First-principles data

Q: What does HSE06 at r2SCAN's lattice give for the hydrogen interstitial next to fluorine on the oxygen site in bromellite (beryllia) (charge -2, Cs symmetry)?
A: The mean distance from H to 2 Be neighbours (for the defect's H, 104-site cell, one k-point) is 1.409 Å and the bond length F-Be (the shortest at the defect, 104-site cell, one k-point) is 1.461 Å.